hexagonal ZnSc₆Sb₂ in P6̄2m, no. 189 by SevenNet-0 (machine-learned potential) => K0 64 GPa
In2AlPSbAs in Pm by PET-OMAD-S (machine-learned potential) => K0 56 GPa
Ga5Al3As4Sb4 in Cm by DFT (PBEsol) => K0 60 GPa
HfZrN2 in Pmmn by DFT (PBEsol) => K0 271 GPa